Simulation summary

Rh$_{4}$BiP$_{3}$S$_{4}$ (P1, No. 1) (P1 ordering, 42% unlike pairs) was studied in DFT-LDA, where its electron effective mass equals 1.69 m₀.
BeO (P42/mnm) (-2% uniaxial strain along [100]) was studied in r²SCAN, where its electron effective mass equals 0.58 m₀.
α-cristobalite GeO$_{2}$ (P4$_{1}$2$_{1}$2, No. 92) (biaxial ε$_{∥}$ = +2.4%, (100) plane) was studied in HSE, where its electron effective mass equals 0.46 m₀.
Within TASK, Ga$_{2}$BPAs$_{2}$ (Imm2, No. 44) ((001) plane strained biaxially by +3%, remaining dimensions unchanged) is found to have an electron effective mass of 0.28 m₀.
pyrite-type SiN$_{2}$ ((001) plane strained biaxially by +2.4%, remaining dimensions unchanged) was studied in mBJ, where its electron effective mass equals 0.60 m₀.
Within HISS, C$_{6}$H$_{4}$F$_{8}$N$_{2}$O$_{6}$ (P$\bar{1}$, No. 2) (biaxial ε$_{∥}$ = +1.6%, (100) plane) (remark: doubtful) is found to have an electron effective mass of 8.22 m₀.
Within DFT-LDA, C$_{5}$H$_{7}$Br$_{2}$N$_{5}$ (Pnma, No. 62) (in the C$_{5}$H$_{7}$Cl$_{2}$N$_{5}$ lattice) is found to have an electron effective mass of 2.18 m₀.
IrAsS (Pmn21) was studied in GGA-PBEsol, where its electron effective mass equals 0.55 m₀.
BSeS (P$\bar{1}$, No. 2) was studied in vdW-DF2, where its electron effective mass equals 2.07 m₀.
C$_{14}$H$_{8}$S$_{2}$ (P2$_{1}$/c, No. 14) was studied in SCC-DFTB+LJ (tight binding) (remark: doubtful), where its electron effective mass equals 5.44 m₀.
Within r²SCAN, MgPbZn4Te6 (P3m1) is found to have an electron effective mass of 0.75 m₀.
Ba$_{2}$Cu$_{2}$Cd$_{2}$Te$_{5}$ (P1, No. 1) was studied in HSE (remark: doubtful), where its electron effective mass equals 0.37 m₀.
Within r²SCAN, Mg$_{5}$HgO$_{6}$ (C2/m, No. 12) is found to have an electron effective mass of 0.34 m₀.
Within WC, Ca2GeSe4 (P21/m) (remark: doubtful) is found to have an electron effective mass of 0.68 m₀.
Within r²SCAN, Ag$_{3}$AsSe$_{3}$ (R3c, No. 161) ((0001) plane strained biaxially by +1.5%, remaining dimensions unchanged) (remark: doubtful) is found to have an electron effective mass of 0.41 m₀.
Within HSE, Sr$_{2}$Cu$_{2}$MgO$_{2}$Se$_{2}$ (I4/mmm, No. 139) (at 4 gigapascals) is found to have an electron effective mass of 0.23 m₀.